DFT results

With rev-vdW-DF2, we obtain for an adsorbed F atom on the Si-terminated TaSi2(10-12) surface precovered with 2.6 SiCl/nm² (slab cell with a surface area of 1.53 nm²) a minimum adsorbate–surface F–Si distance of 1.63 Å.